rev-vdW-DF2 gives the band of the antisymmetric Si-O stretch of O bonded to two Si (one mode per cell) at the reacting site before the step O-SiMe3* + AlMe2(OiPr) → O-AlMe(OiPr)* + SiMe4 (earlier: SiMe3(NMe2) binds at O-H and loses NMe2 as HNMe2) on SiO2(101) (α-cristobalite, 4.9 single silanols/nm²) (1.6 nm² supercell) (remark: not checked against measurements) an infrared intensity I_⊥ (per cell, field perpendicular to the surface plane) of 330 km/mol. r²SCAN+rVV10 gives the band of the rock of CH3 bonded to N (the 3rd highest in wavenumber of 3 such; 2 modes per cell) at the reacting site after the step N-H* + Mo(NtBu)2(NMe2)2 → N-Mo(NtBu)2(NMe2)* + HNMe2 on β-Si3N4(0001) functionalized with NH2 at 6.0/nm² and NH at 6.0/nm² (1.5 nm² supercell) (remark: not checked against measurements; the product may have lower forms) an infrared intensity I_⊥ (per cell, field perpendicular to the surface plane) of 1.1 km/mol.